Calculated properties

When a monolayer of GeS isostructural with SnS (relaxed from an initially polar configuration at a biaxial strain of -1%) is calculated with PBEsol with spin-orbit coupling (remark: not checked against measurements), the valence band maximum relative to the vacuum above (at 0.80 of the way from Γ to X) is -4.441 eV and the CBM at 0.80 of Γ→Y vs. vacuum (top surface) is -3.397 eV.
When gaseous SO2I2 (name: diiododioxosulfur) is calculated with binary-encounter-Bethe (BEB) theory on Hartree-Fock orbitals with an ωB97M-V threshold (remark: not checked against measurements), the total ionization cross section at an incident electron energy of 12 eV is 0.588 Å², the total ionization cross section at an incident electron energy of 15 eV is 2.59 Å², the total ionization cross section at an incident electron energy of 20 eV is 5.75 Å², the total ionization cross section at an incident electron energy of 30 eV is 10.0 Å², the total ionization cross section at an incident electron energy of 50 eV is 13.3 Å² and the total ionization cross section at an incident electron energy of 70 eV is 13.9 Å².
When gaseous Ga2(OtBu)2(Me)2Cl2 (from the crystal with space group P21/c, 2 formula units per primitive cell) is calculated with rev-vdW-DF2, the dipole moment magnitude is 0.00 D, the Ga-Cl bond length (avg.) is 2.190 angstrom, the Ga-O bond length (avg.) is 1.945 angstrom and the Ga-C bond length (avg.) is 1.952 angstrom.
We ran r²SCAN on 3C-SiC (F-43m) with P on 3.7% of the C sites (1.8×10²¹ cm⁻³) (periodic array of neutral dopants, at the undoped r2SCAN lattice, no spin-orbit coupling) (remark: not checked against measurements) and found that its penetration of the Fermi level into the conduction band is 0.692 eV.